Computed values

1. AgZnSO₄F (space group No. 15), with the lattice vectors of NaZnSO₄F: GW (G₀W₀@r2SCAN) computed energy band gap 5.59 eV
2. PdAuO₂ (space group No. 194): PBEsol+DMFT computed energy band gap 0.00 eV
3. Ag₂GeCdCl₆ (space group No. 146): SCAN computed energy band gap 2.85 eV
4. CdHgSeTe (space group P-6m2): HSE computed energy band gap 0.77 eV
5. BaHfRuAs₂ (space group No. 119), with the lattice vectors of BaTaRuAs₂: HSE computed energy band gap 0.00 eV
6. ScAlPAs (space group No. 160), under biaxial strain of +1% in the (11-20) plane: GGA-PBEsol computed energy band gap 0.76 eV
7. MgZn3Se3Te (space group P3m1): TPSSh computed energy band gap 1.39 eV
8. Ag₂ZnGeS₂Te₂ (space group No. 42), with the lattice vectors of Ag₂ZnSnS₂Te₂: TASK (remark: doubtful: the gap is so narrow that the bands may be crossed or inverted) computed energy band gap 0.11 eV